Computed values

At the HSE06 level, W5Ta [P4/mmm, No. 123] shows a calculated band gap of 0.00 eV.